Computed values

vitreous Nb$_{2}$O$_{5}$, reaction Nb-O + CH3OH → Nb-OCH3 + H-O of one molecule with one Nb-O bond, one bond selected for low E$_{TS}$, r = 2.05 Å, CN(attacked Nb) = 6 O, CN(leaving O) = 2 Nb, θ(Nb–O–Nb) = 135° by r2SCAN+rVV10 (remark: barely checked against measurements; a learned potential made the glass; probably about 0.2 eV too low, to judge by coupled cluster on molecules; the search is unsure in glasses with a metal; the attacked bond doesn't fully break) -> transition-state energy (relative to the free gas and the empty glass) 0.10 eV, activation barrier (from the molecule's lowest state beside the bond) 1.07 eV
amorphous LaAlO3, reaction La-O + H2 → La-H + H-O of one molecule with one La-O bond, lowest found in a search over such bonds by r2SCAN on r2SCAN+rVV10 geometries (remark: barely checked against measurements; a learned potential made the glass; probably about 0.2 eV too low, to judge by coupled cluster on molecules; the search is unsure in glasses with a metal; the attacked bond doesn't fully break) -> transition-state energy (relative to the free gas and the empty glass) 0.40 eV
vitreous La$_{2}$Si$_{2}$O$_{7}$, reaction Si-O + H2 → Si-H + H-O of one molecule with one Si-O bond, at one 1.63 Å bond of the attacked SiO4 unit, selected for low transition-state energy, the leaving O bound to 1 Si and 2 La at 99° and 124° from the bond by r2SCAN+rVV10 (remark: barely checked against measurements; a learned potential made the glass; other bonds change too; probably about 0.2 eV too low, to judge by coupled cluster on molecules; the search is unsure in glasses with a metal; the highest of 2 saddles; includes a lasting rearrangement of the glass; a higher saddle may lie on the way) -> transition-state energy (relative to the free gas and the empty glass) 1.56 eV
2×2-reconstructed InN(0001) surface with N adatoms and H coverage, reaction CH3(g) + H* → CH4(g) (abstraction by a radical) at a surface N adatom, A = 1.30 nm² per surface cell by HSE06-D3(BJ)//r2SCAN+rVV10 (remark: r2SCAN+rVV10 missed its lab check on barriers; a higher saddle may lie on the way; the barrier may be largely the molecule's release from another site) -> transition-state energy (relative to the separated reactants) 0.31 eV, reverse barrier (from the adsorbed products) 0.32 eV
amorphous SiO$_{2}$ (OH/Si = 1/6, modeled as Si$_{36}$O$_{75}$H$_{6}$), reaction Si-OH + HBr → Si-Br + H2O of one molecule with one Si-OH bond, 3 typical bonds, averaged by r2SCAN+rVV10 (remark: barely checked against measurements; the glass is a bond-switching model; probably about 0.2 eV too low, to judge by coupled cluster on molecules; a higher saddle may lie on the way; at some sites it includes a lasting rearrangement of the glass; at some sites a higher saddle may lie on the way) -> transition-state energy (relative to the free gas and the empty glass) 0.97 eV
vitreous Y$_{2}$Si$_{2}$O$_{7}$, reaction Y-O + NH3 → Y-NH2 + H-O of one molecule with one Y-O bond, one scissile bond of 2.39 Å picked for a low-energy TS, attacked Y centre bearing 8 O, departing O bearing 1 Si and 2 Y at 92° and 112° to the scissile bond by r2SCAN+rVV10 (remark: barely checked against measurements; a learned potential made the glass; other bonds change too; probably about 0.2 eV too low, to judge by coupled cluster on molecules; the search is unsure in glasses with a metal) -> transition-state energy (relative to the free gas and the empty glass) 0.13 eV, activation barrier (from the molecule's lowest state beside the bond) 0.51 eV
vitreous GeSe$_{2}$, reaction Se-Se + HBr → Se-Br + H-Se of one molecule with one Se-Se bond, at a representative 2.34 Å bond whose attacked Se binds 1 Se and 1 Ge and whose leaving Se binds 1 Se and 1 Ge at 102° to the bond by r2SCAN on r2SCAN+rVV10 geometries (remark: barely checked against measurements; a learned potential made the glass; probably about 0.2 eV too low, to judge by coupled cluster on molecules; the highest of 2 saddles; the attacked bond doesn't fully break) -> transition-state energy (relative to the free gas and the empty glass) 1.59 eV, activation barrier (from the molecule's lowest state beside the bond) 1.77 eV
amorphous SiOₓ with x = 1.75 (modelled as Si40O70), reaction Si-O + HCl → Si-Cl + H-O of one molecule with one Si-O bond, at one 1.63 Å bond picked as typical, with the attacked Si bonded to 4 O, and the leaving O to 2 Si at an angle of 137° to the bond by r2SCAN on r2SCAN+rVV10 geometries (remark: barely checked against measurements; the glass is a bond-switching model; probably about 0.2 eV too low, to judge by coupled cluster on molecules) -> transition-state energy (relative to the free gas and the empty glass) 1.75 eV, activation barrier (from the molecule's lowest state beside the bond) 1.73 eV
2×1-reconstructed 3C-SiC(001) surface, otherwise fully H-terminated, reaction SiH2(g) + CH3* → CH2(SiH3)* (insertion in a surface bond) at a surface Si atom, adjacent Si-H group, surface supercell of 1.52 nm² by RPBE//r2SCAN+rVV10 (remark: not checked against measurements; a structure isn't fully relaxed) -> transition-state energy (relative to the separated reactants) 0.68 eV
alpha-cristobalite SiO$_{2}$ (101) surface bearing 4.9 F per square nanometre, etch step (*O)2SiF2 + F(g) → (*O)SiF3 + *O• (F• breaking the Si-O back bond, from the Si side; once the site has reacted with 1 HF), surface area of 1.63 nm² per cell by rev-vdW-DF2//r2SCAN+rVV10 (remark: r2SCAN+rVV10 missed its lab check on barriers; a barrierless path may exist; a structure isn't fully relaxed; semilocal DFT tends to lower or remove radicals' barriers) -> transition-state energy (relative to the separated reactants) -0.55 eV